Computed values

We ran harmonic transition-state theory on RPBE//rev-vdW-DF2 on the reaction Ru(hfac)2(CO)2* → Ru(CF3C(O)CC(CF3)O)(hfac)(CO)2* + H* on Ru(0001) precovered with 15.7 Zn per nm² (1.59 nm² cell, hfac: hexafluoroacetylacetonate) (remark: the barrier may be too high, as the path starts above the reactants' lowest state; may be too fast, as any rise to the separated fragments isn't counted; the reactant is unbound in this method, so this means little) and found that its 200 °C forward rate constant, log10(k/s⁻¹) is -33.6, its 300 °C forward rate constant, log10(k/s⁻¹) is -25.5 and its 400 °C forward rate constant, log10(k/s⁻¹) is -19.8.

When an O atom (bonded to 1 In, 1 Ga and 2 Zn; 3.78 Å from the defect) at interstitial H (charge +1; as a hydroxyl; nearest metals Zn at 2.3 Å, Ga at 2.4 Å, Zn at 2.5 Å, Ga at 2.6 Å and Zn at 3.1 Å) in amorphous In-Ga-Zn-O (In:Ga:Zn = 1:1:4) is calculated with r2SCAN (remark: such values missed their lab check; a learned potential made the glass; includes a lasting rearrangement of the glass), the electric quadrupole coupling constant C_Q of the O-17 nucleus is 3.59 MHz and the EFG asymmetry parameter η is 0.63.

When As on O's site in monoclinic HfO2 (space group P21/c) (threefold O site, charge +1, As relaxed off the site, like an interstitial beside a vacancy, no free-carrier scattering, 1e20 defects/cm³, axes a < b < c) is calculated with PBEsol (partly with r2SCAN force constants) + T-matrix and Boltzmann transport (remark: the same calculation in r2SCAN missed its lab check on dopants that give free carriers; the defect's scattering is probably a little low; the host's anharmonic force constants fit less well than usual), the κ_ph (∥ a, 300 K) is 9.10 W m⁻¹ K⁻¹, the lattice contribution to the thermal conductivity along [010] at 300 K is 9.93 W m⁻¹ K⁻¹ and the lattice contribution to the thermal conductivity normal to both the a and b axes at 300 K is 8.03 W m⁻¹ K⁻¹.

When SiH₃Cl(ads) → SiH₂Cl(ads) + H(ads) on TaSi₂(10-12) (Si termination, Cl precoverage 9.2 nm⁻²) (slab area 1.53 × 10⁻¹⁴ cm² per cell) is calculated with rev-vdW-DF2 (remark: this method missed its lab check on clean surfaces' barriers; the layer has a lower arrangement that the search missed; the barrier may be too high, as the path starts above the reactants' lowest state; the surface itself rearranges; counts from the reactant's rearranged layer; the top may be too high, as its layer is in a higher form than the reactant's; may include a further rebuilding of the surface; the layer is metastable), the TS energy vs. gas-phase reactant is 1.32 eV.

We ran r2SCAN on an In atom (with a share of the trapped electrons; neighbours O at 2.20, 2.22, 2.27, 2.30 and 2.44 Å; nearest metal Ga at 2.93 Å; 2.07 Å from the defect) at an O vacancy (charge 0; the missing O was bonded to 1 In and 2 Ga; nearest metals Ga at 1.5 Å, In at 2.1 Å, Ga at 2.1 Å, In at 3.0 Å and In at 3.5 Å) in non-crystalline In-Ga oxide of metal composition In:Ga = 2:1 (remark: such values missed their lab check, which had only other elements; a learned potential made the glass) and found that its ¹¹⁵In C_Q is 159 MHz and its EFG asymmetry parameter η is 0.51.

We ran PBEsol on the band of the C-C stretch of CH bonded to two C and Hf (one mode per cell) at the reacting site before the step O-H* + (O)2Hf(C5H5)(NMe2)* → (O)3Hf(C5H5)* + HNMe2 (earlier: HfCp(NMe2)3 binds at O-H and loses NMe2 as HNMe2, then the grafted group loses NMe2 as HNMe2 to another O-H) on amorphous SiO2 with 4.1 OH per nm² (1.5 nm² cell) (remark: such values missed their lab check in r2SCAN+rVV10; one small patch, and a learned potential made the glass) and found that its wave number (harmonic) is 1133 cm-1.

When Ta on Ga's site in wurtzite GaN (space group P63mc) (charge +1, spin 1/2, about Cs symmetry, nucleus: N with 3 Ga at 1.97 to 1.98 Å and 1 Ta at 2.02 Å, 2.02 Å from the atom with the most spin) is calculated with r2SCAN on HSE06 geometries (remark: in a test radical the isotropic part was over 25% off the all-electron value), the isotropic ¹⁴N hfcc is -0.79 MHz and the nitrogen-14 anisotropic hyperfine parameter (A∥ − a)/2 is 1.41 MHz.

When substitutional iridium (IrGe) in Ge (charge-neutral paramagnetic centers with 1 unpaired electron, N_def = 1×10^20 cm^-3) is calculated with HSE06 (partly with r2SCAN force constants) + T-matrix and Boltzmann transport (remark: the same calculation in r2SCAN missed its lab check; leaves out scattering by the defect's spin or reorientation; from a small supercell, whose images affect the defect strongly), the average mass-only phonon-defect scattering rate at 0.5 THz is 0.030 ns⁻¹, the average mass-only phonon-defect scattering rate at 1 THz is 0.70 ns⁻¹, the average mass-only phonon-defect scattering rate at 1.5 THz is 9.3 ns⁻¹, the average mass-only phonon-defect scattering rate at 2 THz is 66 ns⁻¹, the average mass-only phonon-defect scattering rate at 3 THz is 23 ns⁻¹ and the average mass-only phonon-defect scattering rate at 4 THz is 9.9 ns⁻¹.

We ran r2SCAN+rVV10 on the etch step *PH2 + *PH → *P + PH3(g) (PH3 forming from PH2 and a neighbouring PH; once the site has reacted with 3 HF) on unpassivated GaP(110) surface (simulation box with 1.25 nm² in-plane area) (remark: its k-points omit Γ, so the gap may be too wide; the initial surface may have a lower form) and found that its vacuum-aligned HOMO level of the starting slab is -5.99 eV and its E_LUMO − E_vac of the slab before reaction is -4.10 eV.

When the Si–H bond-breaking reaction of silicon with HF in aqueous media (cluster model: SiH(SiH₃)F–H) (associative attack at 1 molar etchant, with 3 more water molecules included explicitly) is calculated with LC-ωPBE-D3(BJ)/SMD//B3LYP-D4 (remark: this method missed its lab check; the change with temperature is unreliable), the decadic logarithm of the Eyring–Polanyi rate per bond in s⁻¹ at 80 °C with etchant at 1 mol dm⁻³ is 2.5.

When the reaction H(g) → H(surface) on Ag(111) + 3.5 H/nm² (adsorbed on the bare surface) (periodic surface cell, 0.86 nm² in area) is calculated with RPBE//r2SCAN+rVV10 (remark: r2SCAN+rVV10 missed its lab check), the cumulative average reaction energy up to this coverage, starting from zero is -1.96 eV.

When a C atom (in a molecule with no bond to the surface; bonded to 3 F and C; one of 2 alike) of intact adsorbed hexafluoroacetylacetone (enol) on amorphous Si3N4 with 4.3 NH2 and 4.3 NH per nm² (coverage 0.86 per nm²) is calculated with HSE06 ΔSCF on r2SCAN+rVV10 geometries (remark: not checked against measurements; one small patch, and a learned potential made the glass; the surface is metastable, as it has a lower form; at best metastable, as a reacted form is lower; less sure, as electrons probably drifted into a level that the hole pulls down), the core-level C 1s binding-energy shift relative to C bonded to 3 F and C in gaseous Hhfac, a mean over 2 such atoms is -1.84 eV.